{"compound": "an O vacancy with added S near the interface of amorphous SiO2 on amorphous InGaZnO4 (model 2)", "system": "0.4 Å into the amorphous SiO2 from interface 1", "method": "TASK", "remark": "one site in one model; includes a wider rearrangement of the stack; the same calculation in HSE06 missed its lab check", "(+3/0) charge transition level above the VBM of amorphous InGaZnO4 [eV]": 0.17, "(+2/0) charge transition level above the VBM of amorphous InGaZnO4 [eV]": 0.00}